DFT results

Task: estimate the PBE result for orthorhombic FeTeSe (Pmn2₁, #31).
Answer: mean atomic volume 19.0 Å^3/atom

When the (110) surface of GaP (F-43m) is measured, the electron affinity is 3.45 eV (single crystal, (110) face, cleaved surface, approximate preliminary value, photoemission).
Q: What does LAK give for zinc-blende GaP(1 1 0) (F4̄3m, #216) (t_film = 7.8 Å)?
A: The electron affinity χ is 3.97 eV.

Task: estimate the PW91 result for orthorhombic HfGeO₄(1 0 0) (Cmmm, #65) (t_film = 13.2 Å).
Answer: ionization energy 7.79 eV

Experiment gives MoO3 (Pnma) an ionisation energy of 9.5 eV.
Task: estimate the rVV10 result for a 2D sheet of MoO₃-II (P2₁/m, #11) (1L nanosheet).
Answer: ionization energy 8.55 eV

Experimentally, bulk ZnS (zincblende, F-43m) has a band gap of 3.7 eV (300 K).
Q: What does PBE0@PBE give for zinc-blende ZnS(1 1 0) (F4̄3m, #216) (t_film = 13.3 Å)?
A: The computed VBM–CBM gap is 4.29 eV.

Task: estimate the AM05 result for monoclinic Ga₂InAsP₂ (Cc, #9).
Answer: hole effective mass (harmonic mean over directions) 0.157 m₀

Task: estimate the SCAN result for monoclinic AlIn₄P₂As₃(1 0 0) (C2, #5) (t_film = 14.0 Å) (remark: doubtful: it includes the strain energy of another functional's geometry).
Answer: surface energy per unit area 0.93 J/m2

Task: estimate the PBEsol result for orthorhombic Al₆Cu₃IrRu₄ (Amm2, #38).
Answer: electronic density of states near the Fermi level (within about 0.4 eV) 0.499 states/eV per atom